Computed values

SSeW (space group Cm), ultrathin sheet, 2 layers | PBE+D3(BJ) (remark: doubtful) | ionisation energy 5.24 eV
L21 FeRu2Sn(110) surface, 4.3 Å film | WC | D(E) averaged from about 0.2 eV below to about 0.2 eV above EF 1.422 states/eV per atom | spin polarization ratio near the Fermi energy 18.47 % | largest atomic spin magnetic moment 2.537 μB
Al2Ga3Sb5(11-20) surface (space group R3m), 8.8 Å film | PBE | EA 3.96 eV
β-HgS | PBEsol | cell parameter a 5.894 Å | ρ 7.548 g/cc | mean nearest-neighbour (NN) spacing 2.552 Å | minimum nearest-neighbour distance 2.552 Å; vs observed: a = 5.852 Å (sphalerite, 298 K), density = 7.73 g/cm³ (cubic, black, 293 K)
3C-CSi (space group F-43m), In incorporated on the Si sublattice (InSi), 1 in 16 | PBE+D3(BJ) | theoretical largest energy gap near the Fermi level 1.335 eV | theoretical HOMO-LUMO energy gap ΔEHL 0.000 eV; vs observed: undoped CSi (cubic, F-43m): band gap = 2.39 eV (300 K)
hcp Fe(0001) surface, 9.6 Å film | PBEsol (remark: doubtful) | D(E) averaged from about 0.2 eV below to about 0.2 eV above EF 1.651 states/eV per atom
marcasite FeTe2 (space group Pnnm), Co incorporated on the Fe sublattice (CoFe), 25% Co | PBEsol | D(E) averaged from about 0.4 eV below to about 0.4 eV above EF 0.530 states/eV per atom
rutile GeO2 (space group P4_2/mnm), Si incorporated on the Ge sublattice (SiGe), 1 in 8 | PBE | cell parameter a 4.455 Å | lattice parameter c 2.880 Å | avg. dopant–NN distance (6 neighbors) 1.830 Å | volume change per atom -2.280 %
alpha-O5V2, ultrathin sheet, 2 layers | PBE+D3(BJ) | mean nearest-neighbour (NN) spacing 1.699 Å | thickness d from the bottommost to the topmost atom 8.762 Å | avg. interlayer spacing 4.512 Å
Cs4GaB3Se12 (space group P1) | mBJ | electron effective mass m* 2.66 mₑ
willemite-II N4Si3 | PBE+D4 | theoretical largest energy gap near the Fermi level 4.096 eV | theoretical HOMO-LUMO energy gap ΔEHL 4.096 eV; vs observed: N4Si3 (γ, spinel, Fd-3m): band gap = 5.05 eV
AlGaP2(11-20) surface (space group P3m1), 7.8 Å film | SCAN (remark: doubtful: it includes the strain energy of another functional's geometry) | specific surface energy 0.88 J/m^2
NbS4Ta (space group P-6m2) | PBE (remark: doubtful) | D(E) averaged from about 0.4 eV below to about 0.4 eV above EF 0.666 states/eV per atom
MoS2Se2Ta (space group P3m1), Cl incorporated on the S sublattice (ClS) (next to 3 Mo), under -1.5% of biaxial strain in the (0001) plane, 1 in 8 | PBE+D3(BJ) | cell parameter a 3.241 Å | lattice parameter c 12.27 Å | avg. dopant–NN distance (3 neighbors) 2.471 Å | volume change per atom -1.174 %
N5Nb4(001) surface (space group I4/m), 6.4 Å film | PBE | specific surface energy 1.22 J/m^2
O4ScTa (space group I-4m2) | HSE06 | theoretical bandgap 4.16 eV
Al3Co2Ru (space group P-3m1) | PBEsol | D(E) averaged from about 0.4 eV below to about 0.4 eV above EF 0.362 states/eV per atom | Drude ħω_p (rms average over x, y and z) 4.883 eV | Drude plasma frequency for light polarized in the basal plane 5.039 eV | unscreened plasma frequency along c 4.555 eV | (ρλ)_avg over directions 13.43 10⁻¹⁶ Ω m² | in-plane ρλ product 12.76 10⁻¹⁶ Ω m²
MoS4Se4W3 (space group P-6m2), P incorporated on the Se sublattice (PSe) (next to 3 Mo), 1 in 12 | PBE+D3(BJ) | theoretical largest energy gap near the Fermi level 0.438 eV | theoretical HOMO-LUMO energy gap ΔEHL 0.000 eV
Hf2S6Zr (space group R-3), ultrathin sheet, 2 layers | optB88-vdW | energy of cleavage 0.41 J/m^2
MnSe (space group R-3m), Ga substituting for Mn, 1 in 14 | PBEsol | total spin moment ms of the cell 4 μB | largest atomic spin magnetic moment 4.081 μB
BaH3NaPd (space group P6_3/mmc), Ca incorporated on the Na sublattice (CaNa), 1 in 6 | MACE-MPA-0 (machine-learned potential) | energy of substitution -0.91 eV
zinc-blende CHf(110) surface, 10.7 Å film | HSE06 | theoretical minimum direct band gap 1.046 eV
CdO6Sn2Zn (space group R3), Ta incorporated on the Sn sublattice (TaSn) (site 1 of 2), 1 in 8 | PBEsol | cell parameter a 5.419 Å | lattice parameter c 14.43 Å | avg. dopant–NN distance (6 neighbors) 2.009 Å | volume change per atom 0.769 %
CoFe, (110) thin film, about 8 Å thick, with Pt for the outermost Fe | PBE | D(E) averaged from about 0.2 eV below to about 0.2 eV above EF 1.017 states/eV per atom | spin polarization ratio near the Fermi energy -66.27 % | largest atomic spin magnetic moment 2.821 μB
FeMgO2 (space group R-3m), neutral O interstitial (O_i), 28-atom cell, from the pure elements | PBE | E_form 1.54 eV
TiNbCN (space group P4/mmm) | PET-OMat-S (machine-learned potential) | wavenumber of the lowest-lying optical phonon at the Brillouin zone centre (negative if imaginary) 215.3 cm-1
Ga2In3P5 (space group Imm2) | PET-MAD-S 1.6 (machine-learned potential) | bulk modulus 69 GPa
zinc-blende GaSb(110) surface, 6.6 Å film | LDA | EA 4.77 eV; vs observed: electron affinity = 4.06 eV (single crystal, (110) face, photoelectric threshold minus gap)
Mo3N4W (space group P-3m1) | PBEsol | cell parameter a 2.832 Å | lattice parameter c 11.37 Å
Pt2Sn3(0001) surface (space group P6_3/mmc), 6.5 Å film | LDA | work function φ 4.14 eV
S3SeTaW (space group P3m1), Nb incorporated on the Ta sublattice (NbTa), 1 in 4 | PBE+D3(BJ) | cell parameter a 3.255 Å | lattice parameter c 12.22 Å | avg. dopant–NN distance (6 neighbors) 2.510 Å | volume change per atom -0.156 %
WMoSe3Te (space group C2/m), sheet, 2 layers | PBE | ionisation energy 4.46 eV